formula  space group  method  volume [Å³ per atom]
ordered Cd$_{0.25}$Zn$_{0.75}$O  P$\bar{4}$m2  DFT-PBEsol  12.8
Mg2AlSi2  Immm  DFT (LDA)  17.8